Simulation summary

Q: What does r2SCAN give for ternary skutterudite Rh2Ge3Se3?
A: The shear modulus is 68 GPa and the Young's modulus is 169 GPa.

Q: What does HSE06 give for LiSbTeO6 in #146?
A: The theoretical band gap is 3.22 eV.